Computed values

We ran r2SCAN+rVV10 on ThCdNAs in R-3m (-0.75% uniaxial strain along [11-20]) and found that its calculated minimum direct band gap is 0.869 eV.
We ran DFT (PBEsol) on Hf2Ti2AsSb in I4mm and found that its N(E) within ~0.4 eV of E$_F$ is 0.614 states/eV per atom and its Γ-point frequency of the computational cell's topmost phonon branch is 335.1 cm^-1.
When HfAuCu4 in F-43m (+2% biaxial strain in the (001) plane) is calculated with r2SCAN meta-GGA, the volume per atom is 13.9 Å^3/atom.
When Pd2Ni in I4/mmm is calculated with HSE06 hybrid DFT, the calculated bandgap is 0.00 eV.
When PtYAs in P-6m2, No. 187 is calculated with PBEsol+SOC, the heat of formation is -1.22 eV atom⁻¹.
When VIr in I41/amd is calculated with PBEsol+DMFT, the calculated bandgap is 0.00 eV.
When Al$_4$Co$_5$Si in P4/mmm, No. 123 is calculated with SevenNet-0 (machine-learned potential), the heat of formation is -0.64 eV atom⁻¹.
We ran DFT-LDA on barium stannate (BaSnO$_3$) in Imma, No. 74 and found that its heat of formation is -2.69 eV atom⁻¹.